Task: estimate the DFT (r2SCAN) result for K2Cu2GeS4 (P2/c, no. 13).
Answer: electrons per atom (filled shells, K 3p) 6.0, band centre from the valence band top (filled shells, K 3p) -14.30 eV, electrons per atom (filled shells, Cu 3d) 9.8, band centre from the valence band top (filled shells, Cu 3d) -1.52 eV, electrons per atom (filled shells, Ge 4s) 1.2 and band centre from the valence band top (filled shells, Ge 4s) -10.61 eV

Task: estimate the r²SCAN+U result for langasite Ba3Fe3TaSi2O14.
Answer: electrons per atom (filled shells, Si 3p) 0.9, band centre from the valence band top (filled shells, Si 3p) -3.83 eV, electrons per atom (filled shells, O 2p) 5.2 and band centre from the valence band top (filled shells, O 2p) -2.25 eV

Task: estimate the DFT (r2SCAN) result for cubic BaPbO3 (Pm-3m, no. 221).
Answer: electrons per atom (filled shells, Ba 5p) 5.9, band centre from the Fermi level (filled shells, Ba 5p) -10.77 eV, electrons per atom (filled shells, Pb 6s) 0.9, band centre from the Fermi level (filled shells, Pb 6s) -6.95 eV, electrons per atom (filled shells, Pb 6p) 0.9 and band centre from the Fermi level (filled shells, Pb 6p) -3.28 eV

Task: estimate the DFT (r2SCAN) result for HfV4Mo (F-43m, no. 216).
Answer: electrons per atom (filled shells, Hf 5d) 3.1, band centre from the Fermi level (filled shells, Hf 5d) -1.39 eV, electrons per atom (filled shells, V 3d) 4.0, band centre from the Fermi level (filled shells, V 3d) -1.15 eV, electrons per atom (filled shells, Mo 4d) 5.3 and band centre from the Fermi level (filled shells, Mo 4d) -1.46 eV